Simulation summary

* Sn2OF5 (space group C2/m): BSE on r²SCAN O K-edge XLD 4.69 Mb, Bethe-Salpeter exciton binding energy E_b of the first O 1s absorption peak 0.6 eV